Computed values

monoclinic CoGe / DFT-r2SCAN / DOS within ~0.2 eV of EF: 0.524 states/eV per atom
D022 TaPd3 (I4/mmm), (100) surface, 7.9 Å film / DFT-PBE / DOS within ~0.2 eV of EF: 0.843 states/eV per atom
rock-salt InN (Fm-3m), (001) surface, 4.7 Å film / LDA (VWN) (remark: doubtful) / DOS within ~0.2 eV of EF: 0.117 states/eV per atom
GeNi2Si (P21/m, No. 11) / DFT-PBEsol / DOS within ~0.2 eV of EF: 0.288 states/eV per atom